formula & symmetry & system & theory & remark & result \\
\hline
cubic MgRuAl$_{2}$ & Fm$\bar{3}$m & (110) surface plane & r2SCAN & on (110), nearest to Ru & r2SCAN H$_{2}$(g) dissociative chemisorption barrier 0.08 eV; r²SCAN transition state energy for dissociative chemisorption of H$_{2}$ 0.08 eV \\
triclinic NaOH·H$_{2}$O & P$\bar{1}$ & - & HSE06 & - & theoretical band gap 6.19 eV \\
monoclinic LiAlSi$_{2}$As$_{4}$ & Pc & - & r2SCAN & - & D$_{calc}$ 3.72 g/cm3; decomposition energy ΔE$_{d}$ (compound minus competing phases) 19 meV atom⁻¹; energy of cohesion 3.61 eV/atom \\
cubic Sm$_{3}$Al$_{3}$V$_{2}$O$_{12}$ & Ia$\bar{3}$d & - & HSE06 & 4f levels left out & theoretical band gap 3.19 eV \\
orthorhombic CsBa$_{4}$Nb$_{5}$WO$_{20}$ & Pmmm & - & r2SCAN & - & total magnetic moment per atom 0.00 μ_B/atom \\
tetragonal ZnAlAsTe & P$\bar{4}$2$_{1}$m & - & HSE06 & - & theoretical smallest direct gap 2.39 eV; theoretical band gap with SOC 2.19 eV \\
monoclinic CsGaS$_{3}$ & P2$_{1}$/c & - & r2SCAN & - & total magnetic moment per atom 0.00 μ_B/atom \\
trigonal CsAl$_{3}$Si$_{2}$F$_{18}$ & P3m1 & - & HSE06 & - & theoretical smallest direct gap 8.69 eV \\